Calculated properties

r²SCAN gives Sb substituting for Ge (site 5 of 5) in GeC (P3m1) (20% Sb) a net magnetic moment of the simulation cell (spin only) of 1 μ_B and a maximum spin magnetic moment on a single atom of 0.418 μ_B.
PBEsol gives the (100) surface of Pt8Sn (No. 139) (8.4 Å slab) a surface energy per unit area of 2.21 J m-2.
PBEsol predicts that Ti2WCu (No. 123) has an electronic DOS in a window of about ±0.2 eV centered on the Fermi energy of 0.952 states/eV per atom, a mean magnitude of the group velocity on the Fermi surface of 3.351 10⁵ m/s, a Hill shear modulus of 59.67 GPa, an E_VRH of 159.7 GPa, an elastic stiffness constant C11 of 245.7 GPa and an elastic stiffness constant C12 of 154.8 GPa.
TM predicts that a neutral B_i center in Ti3NbRu4 (No. 123) (32-atom supercell) has an electronic DOS in a window of about ±0.4 eV centered on the Fermi energy of 0.399 states/eV per atom.
r²SCAN predicts that ZrVAg2Ga4 (No. 99) has a unit-cell edge length a of 3.869 Å, a D_calc of 7.805 g/cm^3, a mean nearest-neighbour distance of 2.747 Å and an average distance from Ag to its 12 nearest neighbors of 2.881 Å.
BLYP gives an Au_Cu center in CuNb2O6 (No. 2) (1 out of 4) (remark: not the ground state; doubtful: it includes the strain energy of another functional's geometry) a ΔE_sub of 1.44 eV.
mBEEF predicts that an As_Se center in Cd6SSe2Te3 (No. 25) (1 out of 4) (remark: doubtful: the moment doesn't fit the electron count, so bands are partly filled on this k-mesh) has a calculated widest gap in the density of states around E_F of 0.746 eV and a calculated energy of the lowest unoccupied state relative to the highest occupied state of 0.000 eV.
HSE06 predicts that a neutral Ge-on-Rh antisite (11-fold site) in ZrRh3Ge2 (P63/mmc) (36-atom cell, from the pure elements) (remark: doubtful: it includes the strain energy of another functional's geometry) has a formation energy E_f of 2.76 eV.
HSE06@PBE predicts that SnGe4Te5 (No. 8) has a calculated min. direct gap of 0.439 eV.
GW (G0W0@r2SCAN) gives a sheet of Mo2SSeTe2 (C2/m) (1 layer) a calculated band gap of 2.17 eV.
LDA gives a sheet of Sn2S3Se (Cm) (2 layers) (remark: doubtful) an ionization energy of 6.64 eV.
PBEsol gives a neutral V_Zn center in CdZnIn4O8 (No. 160) (56-atom cell, chemical potentials of the pure elements) a formation energy E_f of 5.51 eV.
r²SCAN gives a neutral Cu interstitial in Ag5Hg4P8Cl5 (C2/m) (44-atom cell, from the pure elements) a formation energy E_f of 0.99 eV.
SCAN+rVV10 gives a Ta_Ti center in Ti2Rh6B (No. 225) (1 out of 8) an electronic DOS in a window of about ±0.4 eV centered on the Fermi energy of 0.492 states/eV per atom.
PBEsol predicts that a Se_S center in Zr2PdS4 (No. 141) (1 out of 16) has a ΔE_sub of 0.51 eV.
r2SCAN-L predicts that Hf2AlGe4 (No. 115) has an electronic DOS in a window of about ±0.4 eV centered on the Fermi energy of 0.284 states/eV per atom.